ordered InP₀.₇₅Sb₀.₂₅ (#38), Te substitutional on Sb (Te_Sb), 1 in 4; r2SCAN; a-axis length 4.315 Å; unit-cell parameter b 17.16 Å; c 12.19 Å; average nearest-neighbor distance at the 4-coordinate dopant site 2.889 Å; per-atom volume change ΔV/V0 1.197 %
Pd2Te (I4/mmm), (001) surface, 12.3 Å film; PET-MAD-S 1.6 (machine-learned potential); surface energy γ 1.06 J m⁻²